formula  space group  system  functional  remark  result  measured
CrCdTe2  R3m, rhombohedral  using the CrMnTe2 cell parameters  BLYP  -  net magnetic moment μ 1.00 μB per atom  -
zinc blende ZnSe  F-43m, cubic  -  PBE+U  -  theoretical E_g 1.21 eV  band gap 2.82 eV
Zr3W3C5  Cm, monoclinic  -  PBEsol  -  near-Fermi-level density of states (DOS, window half-width ≈ 0.4 eV) 0.363 states/eV per atom  -
LiBiTi2O6  R3, rhombohedral  ε_biax = +3% in the (0001) plane  PET-OMAD-S (machine-learned potential)  -  strain energy per atom 16.39 meV atom⁻¹; direction-averaged in-plane stress σ_ip (positive for tension) 7.526 GPa  -
C2GeSi  C2/m, monoclinic  -  PBE  -  near-Fermi-level density of states (DOS, window half-width ≈ 0.2 eV) 0.243 states/eV per atom  -
CoCu2Ni  Cmmm, orthorhombic  -  PET-OMat-S (machine-learned potential)  -  G_VRH 62.26 GPa; Hill Young's modulus E_H 166.3 GPa; VRH Poisson's ratio 0.336; polycrystalline longitudinal sound velocity 5.293 km s⁻¹; isotropic aggregate V_S 2.631 km s⁻¹; Debye temperature (elastic) 391.8 K  -
Pt2BeSi  Fm-3m, cubic  -  PBEsol  without LO-TO splitting  highest-frequency Γ mode without LO–TO splitting 311 cm^-1  -
GaAlP2  P3m1, trigonal  uniaxially strained by +0.8% along [0001]  r²SCAN  without LO-TO splitting  highest-frequency Γ mode without LO–TO splitting 439 cm^-1  -
bismuth trisulfide (Bi2S3)  -  sheet  SCAN  -  ionization energy 6.68 eV  -
Hf3Ti2WN6  Pm, monoclinic  -  r²SCAN  -  near-Fermi-level density of states (DOS, window half-width ≈ 0.4 eV) 0.355 states/eV per atom  -
TaSiC2  P63mc  -  SevenNet-l3i5 (machine-learned potential)  -  G_VRH 71.51 GPa; Hill Young's modulus E_H 191.6 GPa; C11 318.4 GPa; C12 132.2 GPa; C13 142.4 GPa; C33 316.8 GPa  -
In3GaSe2S2  R3m, rhombohedral  ε_biax = -0.5% in the (0001) plane  LDA  -  conduction-band effective mass 0.09 m0  -
B6N5P  P-62m, hexagonal  -  rev-vdW-DF2  -  theoretical E_g 1.12 eV  -
In3ScO6  R3, rhombohedral  -  optB86b-vdW  -  conduction-band effective mass 0.26 m0  -
3C-SiC  F-43m  +4.5% shear strain between [001] and [110]  PBE  -  theoretical lowest direct band-gap energy E_dir 4.190 eV  unstrained SiC (cubic, F-43m): smallest direct gap 6.0 eV (300 K)
HfGeSi2O8  Pm  -  PBEsol  -  direction-averaged hole mass m_h (harmonic mean) 1.617 m0; G_VRH 147.7 GPa; Hill Young's modulus E_H 371.1 GPa  -